Calculated properties

We ran harmonic transition-state theory on optB88-vdW//rev-vdW-DF2 on the reaction Ru(EtCp)(dmpd)* → Ru(cyclo[C(CH2CH3)CCHCHCH])(dmpd)* + H* on Ru(10-15) precovered with 5.9 NH per nm² (1.69 nm² cell, dmpd: 2,4-dimethylpentadienyl) (remark: the same calculation in rev-vdW-DF2 missed its lab check on clean surfaces' barriers; the layer rearranges into a higher form than its reference, and a lower one may exist; the search may have missed a lower arrangement of the layer; may be too fast, as any rise to the separated fragments isn't counted) and found that its log₁₀ of the forward rate constant k_f (s⁻¹) at 200 °C is 2.3, its log₁₀ of the forward rate constant k_f (s⁻¹) at 300 °C is 4.1, its log₁₀ of the forward rate constant k_f (s⁻¹) at 400 °C is 5.4 and its log10 of the reactive sticking coefficient at 300 °C, neglecting site blocking by the layer is 0.0.
When the reaction cyclo[CH2CHCHCHCHCH]* → C6H6* + H* on Rh(100) is calculated with harmonic transition-state theory on RPBE//rev-vdW-DF2 (remark: the saddle is mainly another motion than the bond's breaking), the log₁₀ of the forward rate constant k_f (s⁻¹) at 200 °C is 10.0, the log₁₀ of the forward rate constant k_f (s⁻¹) at 300 °C is 10.4, the log₁₀ of the forward rate constant k_f (s⁻¹) at 400 °C is 10.7 and the lg(k_rev/s⁻¹) at 300 °C, site-normalised, unit coverages is 2.7.
When elimination of one N(CH3)2 ligand from surface-bound Mo((CH3)3CN)2(N(CH3)2)2, leaving Mo((CH3)3CN)2(N(CH3)2)* and N(CH3)2* on Mo(110) with a 11.4 Si/nm² precoverage (periodic surface cell of 1.75 square nanometres) is calculated with harmonic transition-state theory on rev-vdW-DF2 (remark: this method missed its lab check on clean surfaces' barriers; the surface itself rearranges; may be too fast, as any rise to the separated fragments isn't counted), the log₁₀ of the forward rate constant k_f (s⁻¹) at 200 °C is 6.2, the log₁₀ of the forward rate constant k_f (s⁻¹) at 300 °C is 7.5, the log₁₀ of the forward rate constant k_f (s⁻¹) at 400 °C is 8.4 and the log10 of the reactive sticking probability at 300 °C is 0.0.
We ran harmonic transition-state theory on rev-vdW-DF2 on the formation of CH3* and OH* from CH3OH* on iridium (211) precovered with CH2CHCH2 at an areal density of 1.8 × 10¹⁴ cm⁻² (periodic surface cell of 1.09 square nanometres) (remark: this method missed its lab check on clean surfaces' barriers) and found that its log₁₀ of the forward rate constant k_f (s⁻¹) at 200 °C is -1.8, its log₁₀ of the forward rate constant k_f (s⁻¹) at 300 °C is 0.8, its log₁₀ of the forward rate constant k_f (s⁻¹) at 400 °C is 2.6, its lg(k_rev/s⁻¹) at 300 °C, site-normalised, unit coverages is -9.3 and its log10 of the reactive sticking coefficient at 300 °C, neglecting site blocking by the layer is -9.5.
When the AlH(CH3)2* → AlH(CH3)* + CH3* step on a mixed Al/Ni-terminated NiAl(110) slab carrying 2.4 co-adsorbed Cp per nm² (periodic surface cell of 1.64 square nanometres) is calculated with harmonic transition-state theory on rev-vdW-DF2 (remark: this method missed its lab check on clean surfaces' barriers; the layer rearranges into a higher form than its reference, and a lower one may exist; the search may have missed a lower arrangement of the layer), the log₁₀ of the forward rate constant k_f (s⁻¹) at 200 °C is 6.2, the log₁₀ of the forward rate constant k_f (s⁻¹) at 300 °C is 7.3 and the log₁₀ of the forward rate constant k_f (s⁻¹) at 400 °C is 8.2.
We ran harmonic transition-state theory on rev-vdW-DF2 on the reaction cyclo[CH(SiI2)CHCHCHCH]* → (Cp)* + SiI2* on Co/Si-terminated CoSi2(110) (remark: this method missed its lab check on barriers; further bonds break past the saddle) and found that its log₁₀ of the forward rate constant k_f (s⁻¹) at 200 °C is 5.5, its log₁₀ of the forward rate constant k_f (s⁻¹) at 300 °C is 6.8 and its log₁₀ of the forward rate constant k_f (s⁻¹) at 400 °C is 7.8.
When the reaction Ru(dmbd)(CO)3* → Ru(dmbd)(CO)2* + CO* on Al-terminated RuAl(100) precovered with 6.2 CH3 per nm² (1.61 nm² cell, dmbd: 2,3-dimethylbutadiene) is calculated with harmonic transition-state theory on rev-vdW-DF2 (remark: this method missed its lab check on clean surfaces' barriers; the barrier may be too high, as the path starts above the reactants' lowest state; a lower path may have been missed; DFT didn't follow the whole path; may be too fast, as any rise to the separated fragments isn't counted), the log₁₀ of the forward rate constant k_f (s⁻¹) at 200 °C is -2.0, the log₁₀ of the forward rate constant k_f (s⁻¹) at 300 °C is 0.3, the log₁₀ of the forward rate constant k_f (s⁻¹) at 400 °C is 1.9 and the log10 of the reactive sticking coefficient at 300 °C, neglecting site blocking by the layer is -12.8.
When the decomposition Ti(CH3)2* → Ti(CH3)* + CH3* on Si/Ti-terminated C54-structured TiSi2(131) (axes a < b < c) is calculated with harmonic transition-state theory on r2SCAN+rVV10//rev-vdW-DF2 (remark: the same calculation in rev-vdW-DF2 missed its lab check on barriers; the surface itself rearranges; no saddle was found on the path), the log₁₀ of the forward rate constant k_f (s⁻¹) at 200 °C is 2.8, the log₁₀ of the forward rate constant k_f (s⁻¹) at 300 °C is 4.8, the log₁₀ of the forward rate constant k_f (s⁻¹) at 400 °C is 6.2 and the lg(k_rev/s⁻¹) at 300 °C, site-normalised, unit coverages is 13.0.